Computed values

crystal; space group; case; method; result
NbTa2B6; P-31m, trigonal; Zr replacing Ta (Zr_Ta), 1 in every 6 substituted; r2SCAN; density of states N(E) averaged over approximately EF ± 0.4 eV 0.296 states/eV per atom
γ-titanium aluminide; -; Mg replacing Al (Mg_Al), 6.25% Mg substitution; HSE06; density of states N(E) averaged over approximately EF ± 0.4 eV 0.622 states/eV per atom
Ni2W3N; P4132, cubic; C replacing N (C_N), 1 in every 4 substituted; SCAN+rVV10; density of states N(E) averaged over approximately EF ± 0.4 eV 0.617 states/eV per atom
In3Pd2Y3; P31m, trigonal; -; r2SCAN+rVV10+SOC; density of states N(E) averaged over approximately EF ± 0.4 eV 0.544 states/eV per atom
AlZr4Ge7; C2, monoclinic; -; LDA; density of states N(E) averaged over approximately EF ± 0.4 eV 0.238 states/eV per atom
211 MAX phase AlTi2C; -; Pb replacing Al (Pb_Al), 5.56% Pb substitution; r2SCAN; density of states N(E) averaged over approximately EF ± 0.4 eV 0.367 states/eV per atom
Zr2TiGe2; P4/mbm; neutral Zr vacancy, 30-atom cell; rev-vdW-DF2; density of states N(E) averaged over approximately EF ± 0.4 eV 0.870 states/eV per atom
AuMgBaGe2; F222, orthorhombic; -; r2SCAN; density of states N(E) averaged over approximately EF ± 0.4 eV 0.261 states/eV per atom
Al3PtW2; R-3m, rhombohedral; -; HSE06; "density of states N(E) averaged over approximately EF ± 0.4 eV 0.301 states/eV per atom; G_VRH 134.5 GPa; VRH Young's modulus 333.5 GPa; elastic stiffness constant C11 371.9 GPa; elastic stiffness constant C12 116.6 GPa; elastic stiffness constant C13 114.0 GPa"
V4MgO8; Pm, monoclinic; neutral O monovacancy (v_O) (site 5 of 8), 26 atoms/cell; r2SCAN+D3(BJ)-ATM; "density of states N(E) averaged over approximately EF ± 0.4 eV 0.349 states/eV per atom; total spin moment ms of the cell 12 μ_B; max. atomic spin moment ms 1.515 μ_B"
V2Nb3C2N3; P3m1, trigonal; neutral C monovacancy (v_C) (next to 3 Nb and 3 V), 40 atoms/cell; SCAN+rVV10; density of states N(E) averaged over approximately EF ± 0.4 eV 0.458 states/eV per atom
PtRhYSi2; I-4m2, tetragonal; neutral O interstitial (O_i), 25 atoms/cell; HSEsol; density of states N(E) averaged over approximately EF ± 0.4 eV 0.373 states/eV per atom
Al5Mo; P6322, hexagonal; Sn replacing Al (Sn_Al) (site 2 of 3), 1 in every 30 substituted; HISS; density of states N(E) averaged over approximately EF ± 0.4 eV 0.155 states/eV per atom
Al4Mo; Cm, monoclinic; Pt replacing Al (Pt_Al) (site 4 of 7), 1 in every 24 substituted; HSE06; density of states N(E) averaged over approximately EF ± 0.4 eV 0.274 states/eV per atom
Ta5Si3N; P63/mcm, hexagonal; neutral Ta monovacancy (V_Ta) (8-fold site), 36 atoms/cell; GAM; density of states N(E) averaged over approximately EF ± 0.4 eV 0.394 states/eV per atom
Bi4AgPd3Sr2; P-4m2, tetragonal; -; r2SCAN; density of states N(E) averaged over approximately EF ± 0.4 eV 0.418 states/eV per atom
Al2Pt3Sr; P6/mmm, hexagonal; -; HSE06; density of states N(E) averaged over approximately EF ± 0.4 eV 0.225 states/eV per atom
NiPt9Sc2; P4/mmm, tetragonal; Au replacing Pt (Au_Pt) (site 1 of 4), 1 in every 18 substituted; PBEsol; "density of states N(E) averaged over approximately EF ± 0.4 eV 0.980 states/eV per atom; spin polarization near EF -8.14 %"
Ba2IrMnO6; Fm-3m; neutral Ir vacancy, 40-atom cell; LDA; "density of states N(E) averaged over approximately EF ± 0.4 eV 0.770 states/eV per atom; spin polarization near EF 41.11 %; total spin moment ms of the cell 11.86 μ_B; max. atomic spin moment ms 3.195 μ_B"
TiAu4; I4/m; Hf substituting for Au, 4.17% Hf; PBEsol; density of states N(E) averaged over approximately EF ± 0.4 eV 0.664 states/eV per atom
CoHfSi; Pnma, orthorhombic; -; r2SCAN+SOC; density of states N(E) averaged over approximately EF ± 0.4 eV 0.638 states/eV per atom
hexagonal tantalum diboride; -; Nb replacing Ta (Nb_Ta), 1 in every 8 substituted; LAK; density of states N(E) averaged over approximately EF ± 0.4 eV 0.308 states/eV per atom
Au4MgBa2Ge3; P-4m2, tetragonal; neutral Mg interstitial (Mg_i), 30 atoms/cell; HSE12s; density of states N(E) averaged over approximately EF ± 0.4 eV 0.330 states/eV per atom
BaSi2; R-3m; Sr substituting for Ba, 1 in 8; HSEsol; density of states N(E) averaged over approximately EF ± 0.4 eV 0.214 states/eV per atom
Pt5Al3; Pbam; Ir substituting for Pt (next to 5 Al and 7 Pt), 1 in 20; HSE06; density of states N(E) averaged over approximately EF ± 0.4 eV 0.200 states/eV per atom
Sr5Ag2Zn; Fmmm; -; HSE12s; density of states N(E) averaged over approximately EF ± 0.4 eV 0.695 states/eV per atom
TaSiTe; P4/nmm, tetragonal; neutral Si monovacancy (V_Si), 24 atoms/cell; rVV10; density of states N(E) averaged over approximately EF ± 0.4 eV 0.535 states/eV per atom
Zr7C3N4; Cm; B substituting for C (site 2 of 3), 1 in 9; r2SCAN+SOC; density of states N(E) averaged over approximately EF ± 0.4 eV 0.227 states/eV per atom
Y6P2As3Sb; C2/m, monoclinic; -; WC; density of states N(E) averaged over approximately EF ± 0.4 eV 0.133 states/eV per atom
Y8Te; P-62m, hexagonal; neutral Xe interstitial (Xe_i), 27 atoms/cell; PBEsol; density of states N(E) averaged over approximately EF ± 0.4 eV 1.179 states/eV per atom
Ga7Zn5La; C2, monoclinic; neutral antisite La on the Ga sublattice (La_Ga) (next to 7 Ga, 1 La and 6 Zn), 26 atoms/cell; r2SCAN; density of states N(E) averaged over approximately EF ± 0.4 eV 0.363 states/eV per atom
Mo3WS2Te6; Pm, monoclinic; neutral Mo monovacancy (V_Mo) (site 1 of 3), 24 atoms/cell; r2SCAN+D3(BJ); density of states N(E) averaged over approximately EF ± 0.4 eV 0.381 states/eV per atom